According to r2SCAN, cubic PtFeNb6 (Pm-3, cubic) has a plasma frequency of 2.48 eV, a Fermi velocity vF (rms) of 2.45 ×10⁵ m/s and a ρ·λ of 21.1 ×10⁻¹⁶ Ω m². According to r2SCAN, hexagonal Ga3MnY3Ge2 (P-62m, hexagonal) has a compression modulus of 83 GPa.